Computed values

Calculations on the band of the O-H stretch of weakly hydrogen-bonded OH bonded to Si (the higher in wavenumber of 2 such; 2 modes per cell) at the reacting site before the step O-SiMe3* + AlMe3 → O-AlMe2* + SiMe4 (earlier: SiMe3(NMe2) binds at O-H and loses NMe2 as HNMe2) on (101)-oriented alpha-cristobalite SiO2 with 4.9 Q3 Si-OH surface sites per nm² (1.6 nm² cell) with rev-vdW-DF2 yield a mean length of the bonds involved in the stretch of 0.977 Å.